Calculated properties

## In3Al2AsSb4 (Cm)
LDA results
remark: doubtful: the gap is so narrow that the bands may be inverted
directionally averaged hole effective mass (harmonic mean): 0.062 m_e